First-principles data

TiReS3Se (P3m1) / r²SCAN+D3(BJ) / minimum optical phonon frequency ω_min at the Γ point (imaginary modes negative): 32.66 cm^-1
W3Mo5 (C2), on the lattice of Ta3Mo5 / r2SCAN / electronic DOS in a window of about ±0.2 eV centered on the Fermi energy: 0.506 states/eV per atom